## interstitial Cu at the Σ5 (310)[001] symmetric tilt grain boundary in diamond-cubic Si, most stable site, charge 0, one solute atom per 0.94 nm²
r2SCAN results
distance from the Cu solute to the nearest Si atom: 2.48 Å
Bader charge of solute Cu: 0.08 e
Voronoi cell volume of the Cu solute: 16.9 Å^3